Simulation summary

crystal	symmetry	theory	energy of formation [eV per atom]
Sc<sub>8</sub>Se<sub>3</sub>S<sub>4</sub>	#12	r2SCAN+rVV10	-1.86
OsAl<sub>3</sub>	#136	r2SCAN+rVV10	-0.42
SbS	#60	r2SCAN+D4	-0.25
Mn2OsGe5	P-4n2	r²SCAN	0.03
Y<sub>7</sub>Cu<sub>16</sub>IrO<sub>32</sub>	#5	r2SCAN+U	-1.77
MgCo	#227	r²SCAN	0.04
Mg3RhIn	Cmcm	r²SCAN	-0.38
Rb<sub>2</sub>BaCl<sub>6</sub>	#2	r2SCAN+rVV10	-2.06